Formula, Symmetry, Case, Functional, Remark, Result
monoclinic Cs₄RhO₄, "C2/m, No. 12", -, TASK, -, net magnetic moment 0.3 μB/atom
orthorhombic WReS₄, "Pmmn, No. 59", "two-dimensional crystal, 1 ML", hybrid DFT (HSE06), -, work function 4.4 eV
orthorhombic CaMg₄Ir, "Pmma, No. 51", "neutral antisite iridium on the magnesium sublattice (site 1 of 3), 24-atom cell, chemical potentials of the pure elements", mBEEF, doubtful: it includes the strain energy of another functional's geometry, formation energy 0.5 eV
tetragonal Rh₃BSn (100) surface, "I4/mcm, No. 140", film thickness 11.4 Å, hybrid DFT (HSE06), doubtful: it includes the strain energy of another functional's geometry, surface energy 1.7 J/m2
tetragonal La₂Au₄AgGe₃, "P4̄m2, No. 115", "neutral gold vacancy (site 3 of 3), 30-atom supercell", r2SCAN+rVV10+SOC, -, density of states within about 0.4 eV of the Fermi level 0.402 states/eV per atom
BeCd4Te5, I-4, "Au substituting for Cd, 1 in 12", DFT-PBEsol, -, substitution energy 1.3 eV
tetragonal YSc₃Cu₄, "P4/mmm, No. 123", "hafnium at the scandium position (site 1 of 3), 1 in every 12 substituted", DFT-PBEsol, -, substitution energy 0.4 eV
K₂CuO₂, -, "slab cut parallel to the (110) plane, ~11 Å thick, indexed on the ordered crystal's axes", PBEsol+DMFT, -, largest lasting moment of a d shell in the paramagnet 0.838 μB; largest instantaneous moment of a d shell 0.980 μB
tetragonal VRh₂Ga, "I4/mmm, No. 139", -, vdW-DF2, -, density of states within about 0.4 eV of the Fermi level 0.929 states/eV per atom; spin polarisation near the Fermi level 22.64 %; largest spin moment on one atom 0.292 μB
orthorhombic Sr₄Fe₄O₁₁, "Cmmm, No. 65", "fluorine at the oxygen position (site 1 of 3), 1 in every 22 substituted", DFT-PBEsol, not the ground state, density of states within about 0.4 eV of the Fermi level 0.349 states/eV per atom; spin polarisation near the Fermi level -40.53 %; net spin moment of the cell 28.09 μB; largest spin moment on one atom 2.925 μB
orthorhombic Li₈O₂Br₃Cl, "Amm2, No. 38", -, PBEsol+D3, -, volume 14 Å³/atom
tetragonal Ba₂SrZn, "P4mm, No. 99", -, DFT-PBEsol, -, volume 43 Å³/atom
hexagonal Zr₃Mn₃Ge₂Si, "P6̄2m, No. 189", -, DFT (r2SCAN), doubtful, volume 17 Å³/atom
tetragonal NiAu₄Ag, "P4/mmm, No. 123", -, optPBE-vdW, -, density of states within about 0.4 eV of the Fermi level 0.693 states/eV per atom
tetragonal Hf₅MnRh₄ (110) surface, "P4/mmm, No. 123", film thickness 9.0 Å, DFT-PBEsol, -, surface energy 1.9 J/m2
Al2SSe2, I41md, "P substituting for S, 1 in 6", HSE12, -, theoretical widest gap near the Fermi level 2.017 eV; theoretical gap between filled and empty levels 2.017 eV; net spin moment of the cell 1 μB; largest spin moment on one atom 0.465 μB
Pt6CuSb, P4/mmm, "Rh substituting for Pt (next to 4 Cu and 8 Pt), 1 in 24", hybrid DFT (HSE06), -, density of states within about 0.4 eV of the Fermi level 0.485 states/eV per atom
Hf2Zr3S7Se3, Cm, "sheet, 2 layers", HSE06+D3, -, mean distance to the nearest neighbour 2.566 Å; height between the outermost atoms 9.409 Å; mean spacing of the layers 6.176 Å
BaSeP2O8, C2/m, -, hybrid DFT (HSE06), doubtful, mean electron effective mass 0.95 m_e
trigonal Mg₂HgZnTe₄ (112̄0) surface, "P3m1, No. 156", film thickness 4.5 Å, HSEsol, -, electron affinity 3.1 eV
Cs2TlAs, Amm2, "(010) surface, 11.2 Å film", HLE16, -, ionization energy 2.0 eV
tetragonal Mg₃PtAu₂ (101) surface, "P4/mmm, No. 123", film thickness 12.1 Å, DFT (r2SCAN), -, mean distance to the nearest neighbour 2.711 Å; distance between the film's outermost nuclei 10.94 Å; shortest distance between two atoms 2.603 Å
orthorhombic ordered Hf₀.₇₅Zr₀.₂₅O₂, "Amm2, No. 38", "neutral oxygen vacancy (site 1 of 6), 24-atom cell, chemical potentials of the pure elements", DFT-PBEsol, -, formation energy 6.2 eV
Sc₄PdZnGa₂, -, "slab cut parallel to the (112̄0) plane, ~9 Å thick ({110} of the parent cubic lattice)", vdW-DF3-opt1, -, density of states within about 0.2 eV of the Fermi level 0.878 states/eV per atom